Formula & Case & Functional & Minimum bond length from adsorbed-species carbon to surface ruthenium [angstrom] & max. C-C bond length (adsorbate) [angstrom] & Maximum Ru–C bond distance in the adsorbate [angstrom] \\
\hline
Ru(PhEt)(chd) adsorbed on Ru(10-11) & PhEt: ethylbenzene, chd: 1,3-cyclohexadiene & rev-vdW-DF2 & 2.20 & 1.54 & 2.33 \\